## F⁻-assisted H2O2 oxidation of the Si–H bond in Si(OH)3-H in water, 1 mol dm⁻³ preassociated etchant, 3 further water molecules treated explicitly, oxidation in more than one elementary step
LC-ωPBE-D3(BJ)/SMD//B3LYP-D4 results
remark: this method missed its lab check; the change with temperature is unreliable
log10 of the Eyring rate per bond in s⁻¹ (80 °C, 1 mol/L of preassociated etchant): -6.8